1. rhombohedral Gd₃BiSn₄O₁₄ [R3̄m]: r²SCAN magnetization M 0.32 μ_B/atom
2. tetragonal NiRh₂Pt [I4̄m2]: r²SCAN magnetization M 0.42 μ_B/atom